At the PBEsol level, SiGe7 (P-4m2) shows a formation enthalpy of 0.01 eV/atom.
According to PET-MAD-S 1.6 (machine-learned potential), W2TiS6 (P-6m2) (remark: doubtful: it includes the strain energy of another functional's geometry) has a formation enthalpy of -1.06 eV/atom.
At the RPA@r²SCAN level, B4NPAs2 (P-4m2) shows a formation enthalpy of -0.08 eV/atom.
According to r²SCAN, Y2Pt2Ga3 (C2/m) has a formation enthalpy of -1.02 eV/atom.
At the PBEsol level, Bi2O5 (C2/c) shows a formation enthalpy of -0.66 eV/atom.
According to SCAN, TaV2Si6 (C222) (remark: doubtful: it includes the strain energy of another functional's geometry) has a formation enthalpy of -0.41 eV/atom.
According to r²SCAN, HfVO4 (C2/m) has a formation enthalpy of -3.24 eV/atom.
According to r²SCAN-L, Y5N (R-3m) (remark: doubtful: it includes the strain energy of another functional's geometry) has a formation enthalpy of -0.58 eV/atom.
According to PBEsol, PtCoO2 (R-3m) has a formation enthalpy of -0.94 eV/atom.
According to r²SCAN+rVV10+SOC, SrAu3Pb (P4/nmm) (remark: doubtful: it includes the strain energy of another functional's geometry) has a formation enthalpy of -0.36 eV/atom.
According to HSE06, SnGe7 (P-4m2) (remark: doubtful: it includes the strain energy of another functional's geometry) has a formation enthalpy of 0.03 eV/atom.
According to LDA, NbSn2SSe5 (P3m1) (remark: doubtful: it includes the strain energy of another functional's geometry) has a formation enthalpy of -0.52 eV/atom.